Simulation summary

## oxidation of the Si-Si linkage in Si(SiH3)F2-SiH3 (a molecular model of silicon) in aqueous media with Cl2 as the oxidant, 1 M etchant plus 3 more explicit water molecules, one-step oxidation channel, not the lowest channel identified
ωB97M-V/SMD//B3LYP-D4 results
remark: this method missed its lab check
overall free-energy barrier ΔG‡ (25 °C, largest climb from the reactants or any earlier minimum): 70.2 kJ mol⁻¹

## an O vacancy holding one H in amorphous In-Ga-Zn oxide (In:Ga:Zn = 2:1:3), Fermi level at the conduction band minimum, against ½O2 and ½H2
HSE06 results
remark: a learned potential made the glass; not checked against measurements; some of its traps are shallow in r2SCAN, and may ionise in a larger cell
standard deviation of the site-dependent formation energy for the charge state q = -1: 0.57 eV

## H-passivated Si(100)-(2×1), each dimer atom bonded to one H, reaction Si-H* + AlCl3 → Si-AlCl2* + HCl (ligand exchange on a hydrogen-ended surface), slab model with a 1.18 nm² lateral cell
transition-state theory on RPBE//r²SCAN+rVV10 results
remark: not checked against measurements; the products lie above the transition state
log10 of the number of barrier crossings per second per free site from the gas at 1 Torr, 100 °C: -18.5
log10 of the number of barrier crossings per second per free site from the gas at 1 Torr, 200 °C: -14.1
log10 of the number of barrier crossings per second per free site from the gas at 1 Torr, 300 °C: -11.3
log10 of the number of barrier crossings per second per free site from the gas at 1 Torr, 400 °C: -9.3

## product complex for Al(CH3)3 + SiF(OSiH3)3 → Al(CH3)2F + Si(CH3)(OSiH3)3 in the gas phase, singlet; second reactant: a molecular model of a fluoride; surface modeled: silica
ωB97X-D3(BJ) results
length of the Al–C bond that is cleaved in the reaction: 3.79 Å
MBO of the Al–C bond that breaks in the reaction: 0.00
length of the Si–F bond that is cleaved in the reaction: 2.85 Å
MBO of the Si–F bond that breaks in the reaction: 0.06
Al-F internuclear distance for the bond formed in going from reactants to products: 1.71 Å
Al–F Mayer BO (bond made in the reaction): 0.86

## the gas-phase dissociative ionization e⁻ + NbO(OMe)3 → NbO(OMe)2⁺ + OCH3 + 2 e⁻
r²SCAN-D4//ωB97X-D3(BJ) results
remark: not checked against measurements
reaction threshold energy from thermochemistry at 0 K: 11.48 eV

## electron-attachment-induced fragmentation of vapor-phase InFBr into InF⁻ and neutral Br
B2GP-PLYP-D3(BJ)//ωB97X-D3(BJ) results
remark: not checked against measurements
reaction threshold energy from thermochemistry at 0 K: 1.04 eV

## B substituting for one Al atom in the top layer of Al/Sc-terminated Al3Sc(111), B moves off-site on relaxation
rev-vdW-DF2 results
remark: this method missed its lab check on pure metals
E_subst for B replacing Al, with μ(B) = E(BH3, gas) − (3/2)E(H2, gas) and μ(Al) = E(solid Al) per atom: 0.73 eV
impurity segregation energy, E(this site) − E(same site type 4.9 Å deep): -0.24 eV

## monoclinic HfO2 in P21/c, Al on Hf's site, net spin 1 μB at charge 0 and 0 μB at charge -1
HISS results
remark: the same atoms are lower as another defect; such values missed their lab check
lattice relaxation energy in charge state 0, starting from the relaxed structure of charge state -1: 1.50 eV
S (q = 0, from the q = -1 geometry): 45
ħω_eff, charge state q = 0, along the 0/-1 configuration coordinate: 29 meV
lattice relaxation energy in charge state -1, starting from the relaxed structure of charge state 0: 1.59 eV
S (q = -1, from the q = 0 geometry): 46
ħω_eff, charge state q = -1, along the 0/-1 configuration coordinate: 31 meV

## Al in Fm-3m, Ge on Al's site at the coherent twin boundary on (111)
r²SCAN (VASP) results
remark: this method missed its lab check
Δγ per 1% of sites (dilute random solution estimate): -2.1 mJ/m²

## amorphous In-Ga-Zn-O (In:Ga:Zn = 5:1:6), O atom (neighbours In at 2.14 Å (which has 6 O), In at 2.20 Å (5 O), In at 2.21 Å (6 O)), melt-quench model no. 2, without defects, 1 eV smearing, energy calibration from the experimental ZnO peak position
r²SCAN with half a core hole results
remark: such values missed their lab check; a learned potential made the glass
photon energy at which the O K-edge absorption cross section first reaches 0.25 Mb: 530.85 eV
absorption-weighted mean photon energy ⟨E⟩ at the O K edge from 528 to 548 eV: 538.10 eV
energy of the 1st of 2 peaks in the oxygen K-edge X-ray absorption spectrum: 533.0 eV
O K-edge absorption peak energy (2nd of 2 peaks): 537.4 eV

## gas-phase dissociative ionization e⁻ + GaCl(OMe) → GaCl + OCH3⁺ (rearranged) + 2 e⁻
ωB97M-V//ωB97X-D3(BJ) results
remark: not checked against measurements
reaction threshold energy from thermochemistry at 0 K: 8.52 eV

## InMe3 adsorbed on hydroxylated bixbyite In2O3(111), with 3.4 bridging OH per nm², coverage 0.56 per nm², reacted: split into InC2H6 (on O) and CH3 (on O), 1 In-C bond opened
RPBE-D3//r²SCAN+rVV10 results
remark: not checked against measurements; electrons probably enter the slab's conduction band, so it's sensitive to the cell and method; other products may be lower
reactive adsorption energy from the gas (negative if exothermic): -1.54 eV

## the reaction CNH2* → NH2* + C* on Al/Co-terminated CoAl(110)
harmonic transition-state theory on r²SCAN+rVV10//rev-vdW-DF2 results
remark: the same calculation in rev-vdW-DF2 missed its lab check on barriers; the slab's lower magnetic state isn't used
log10 k_fwd (s⁻¹) at 200 °C: -4.5
log10 k_fwd (s⁻¹) at 300 °C: -1.4
log10 k_fwd (s⁻¹) at 400 °C: 0.7
base-10 logarithm of the per-site reverse rate constant in s⁻¹ at 300 °C and unit coverages: 1.6

## 3C-SiC in F-43m, interstitial Co
DD-RSH-CAM results
distance between Co and its nearest neighbor Si in the +2 charge state: 2.10 Å
distance between Co and its nearest neighbor C in the +1 charge state: 1.82 Å
distance between Co and its nearest neighbor C in the 0 charge state: 1.96 Å

## interstitial Co atom in OSG (SiCOH) with two methyl groups per three Si atoms, in charge state +2, E_F = (E_VBM + E_CBM)/2, averaged over the most favourable site per cell
r2SCAN results
remark: not checked against measurements; the glass is a bond-switching model
solution energy with respect to elemental bulk Co: 4.50 eV
E_sol (ref. free Co atom): -0.13 eV

## dehydrated amorphous SiO2 surface exposing strained silicon atoms and bearing 1.4 free OH groups per square nanometer, F atom (bonded to Si of the surface; one of 2 alike) of reacted ClF3 (split into ClFO (with O from the slab, with no bond to the surface) and 2 × F (on Si)), surface coverage 0.69 nm⁻²
r²SCAN+rVV10 results
remark: one small patch, and a learned potential made the glass; the surface is metastable, as it has a lower form; other products may be lower
r(F_ads–Si_surf): 1.58 Å
height above the topmost non-hydrogen atom of the adsorbate-free surface: 0.0 Å

## second intermediate in the aqueous cleavage of the Zn-O bond of Zn(OH)(H2O)2-OZn(OH)(H2O)2 (a cluster model of an oxide of In, Ga, Zn or Sn, such as IGZO or ITO) by two HF, 3 further explicit waters, etchant at 1 mol/L, its parts already together, a path on which the metal first binds the new group; at this point: with the bond whole and a new group other than water on the metal
B3LYP-D4/C-PCM results
Zn(central)–O(leaving) bond length: 2.049 Å
new Zn–F bond length: 1.891 Å
angle between the newly formed bond and the leaving-group bond: 112 deg

## polar orthorhombic (Pca21) Hf0.5Zr0.5O2, (001) film at -2% biaxial strain, one quasi-random Hf16Zr16O64 cell, uniform polarization reversal through the tetragonal structure
r2SCAN results
remark: not checked against measurements
polarization reversal barrier: 65.6 meV per formula unit
half of the polarisation reversal 2P_s along the c-axis: 58.9 μC/cm²

## gas-phase dissociation TaF4(OtBu)⁻ → TaF3(OtBu) + F⁻
ωB97M-V//ωB97X-D3(BJ) results
remark: not checked against measurements
0 K dissociation energy: 3.45 eV

## β-trisilicon tetranitride, Hf substituting for Si paired with B substituting for Si, charge -1, C1 but nearly Cs symmetry, local vibrational mode: the 2nd highest of 3, in a phonon gap
RPBE at r²SCAN's lattice results
remark: its lab check passed, but had no case like this
harmonic vibrational frequency: 815 1/cm

## germanium (100)-(2×1) surface with one OH group and one hydrogen atom per dimer and the groups lined up on one side of the row, band of the bend of OH bonded to Ge and Hf (the lower in wavenumber of 2 such; one mode per cell) at the reacting site after the step O-H* + HfCl4 → O-HfCl3* + HCl, computational cell 1.3 nm² in area
r²SCAN+rVV10 results
remark: not checked against measurements; this method's intensities are noisy on Si and Ge, and weak ones by twofold or more; the product may have lower forms
infrared band strength per cell for out-of-plane polarisation: 1.5 km/mol

## CH2C* dissociation to CHC* + H* on the Ti5Si3(0001) surface exposing both Si and Ti
optB88-vdW//rev-vdW-DF2 results
remark: not checked against measurements; the program warned about an electronic state
reaction energy relative to isolated adsorbed species, without coadsorbate interactions: -1.76 eV

## hydrogenated amorphous silicon-carbon alloy (a-SiC:H) with 42 at.% H (model composition Si40C44H60), reaction Si-C + H2 → Si-H + H-C of one molecule with one Si-C bond, at one 2.1 Å bond picked for a low product, with the attacked Si bonded to 4 C, and the leaving C to 4 Si at angles of 98°, 109° and 128° to the bond, at the transition state
r²SCAN+rVV10 results
remark: the glass is a bond-switching model; other bonds change too
ν_imag (rest of the glass frozen): 983 1/cm
d(Si–C) between the attacked and leaving atoms: 2.78 Å
interatomic distance from the attacked Si center to the attacking H of the reacting molecule: 1.74 Å
distance between the attacking H of the molecule and the transferred H: 0.91 Å
distance between the leaving C and the transferred H: 1.64 Å

## Ga + Sn system (two neutral atoms in free space), lowest unrestricted SCF solution located
scalar-relativistic Hartree-Fock results
remark: unlike r2SCAN's
N_α − N_β at R = 0.35 Å: 3
N_α − N_β at R = 2 Å: 3

## indium gallium zinc oxide in P2/m, vacant O site paired with Si substituting for Ga, cations ordered, O site, first shell of 1 Ga + 3 In with mean distance 2.15 Å, m_tot = 1 μB at q = +2 and 0 μB at q = +1, metastable (not lowest-energy) state at q = +1
HSE06 results
remark: one charge is never the lowest (negative U); the pair isn't bound at some charges
total mass-weighted distortion ΔQ (+2/+1): 3.83 amu^½ Å
largest atomic displacement between the +2 and +1 charge states: 0.21 Å

## W substituting for one Ni atom at a depth of 0.5 Å in Ni/Si-terminated NiSi(111), c > a > b cell setting
RPBE on rescaled rev-vdW-DF2 geometries results
remark: the same calculation in rev-vdW-DF2 missed its lab check on pure metals
E_f(W_Ni) vs. solid W and FM bulk Ni: 2.17 eV
impurity segregation energy, E(this site) − E(same site type 4.0 Å deep): 0.39 eV

## NF3 adsorbed on bare Si0.5Ge0.5(100), with buckled dimers (p(2×2)), coverage 0.82 per nm², reacted: split into NF (on Ge and Si), F (on Si) and F (on Ge), 2 F-N bonds opened
r²SCAN+rVV10 results
remark: this method missed its lab check; one random arrangement of the alloy; other products may be lower
reactive adsorption energy from the gas (negative if exothermic): -7.80 eV

## amorphous In-Ga-Zn-O (In:Ga:Zn = 1:1:2), metal with a share of the trapped electrons at an O vacancy holding one H (charge -1; with two electrons trapped on metals)
r²SCAN ΔSCF results
remark: not checked against measurements; a learned potential made the glass; without the cell's charged background, about 0.2 eV higher per unit of positive charge; most sites may ionize in a larger cell; some sites include a lasting rearrangement of the glass; most sites are probably less stable than at charge +1
Zn 2p core-level shift (CLS) averaged over 6 Zn sites and referenced to the mean Zn binding energy in the defect-free film: -0.09 eV
minimum Zn 2p core-level binding-energy shift over 6 Zn sites (relative to the Zn mean in the defect-free film): -0.37 eV
highest Zn 2p core-level shift among 6 Zn sites, relative to the mean Zn 2p binding energy of the defect-free film: 0.12 eV

## amorphous In-Ga-Zn oxide (In:Ga:Zn = 1:3:2), Zn atom (bonded to 5 O; 3.80 Å from the defect) at interstitial H (charge +1; as a hydroxyl; nearest metals Zn at 2.4 Å, Zn at 2.5 Å, In at 2.6 Å, Zn at 2.7 Å and Zn at 3.0 Å)
LAK on r²SCAN geometries results
remark: such values missed their lab check; a learned potential made the glass
C_Q(⁶⁷Zn): 21.2 MHz

## gaseous WCl5(OMe2)
PBE0-D3(BJ) results
shortest W-Cl bond in the coordination sphere of the central atom: 2.250 Å
max. W-Cl bond length (central atom to ligand): 2.304 Å
R(W-O), central atom-ligand: 2.190 Å
IAO charge on the central W: 1.30 e
QTAIM charge on the central W: 2.42 e

## wurtzite-type GaN with magnesium substituted on 8.33% and zirconium on 8.33% of the cation sites, no applied stress, one SQS realization with cell contents Ga40Mg4Zr4N48
r²SCAN+rVV10 results
V/N_cation: 23.49 Å³
ratio of lattice constants c/a: 1.606
average internal structural parameter u: 0.3808

## reaction Al(N(CH3)2)2(Cp)* → Al(N(CH3)2)(Cp)* + N(CH3)2* on Al-terminated γ-TiAl(110)
RPBE//rev-vdW-DF2 results
remark: this method puts whole depositions too far uphill
reaction energy relative to isolated adsorbed species, without coadsorbate interactions: -0.53 eV